With r2SCAN meta-GGA, we obtain for K4Sr(CN2)3 in Im-3m a volume of 17 Å³ per atom. With r2SCAN meta-GGA, we obtain for SrCuAgSn2 intermetallic in #119 a volume of 24 Å³ per atom. With r2SCAN meta-GGA, we obtain for Ca2Rh4AgSb3 (calcium rhodium silver antimonide) in #115 a volume of 21 Å³ per atom. With r2SCAN meta-GGA, we obtain for TiVTc2 intermetallic in #225 a volume of 14 Å³ per atom. With r2SCAN meta-GGA, we obtain for HfNb3P6O24 in #146 a volume of 15 Å³ per atom. Calculations on Cr2CaK3O8H in #12 with r2SCAN+U yield a volume of 15 Å³ per atom. With r2SCAN meta-GGA, we obtain for Mo8Mn intermetallic in #139 a volume of 15 Å³ per atom. Calculations on Hf2AuGa2 in P4/mbm with r2SCAN meta-GGA yield a volume of 18 Å³ per atom.